Calculated properties

HSE gives a (100)-oriented Al4Nb2La surface [#139] (10.5 Å thick film) a work function φ of 4.28 eV.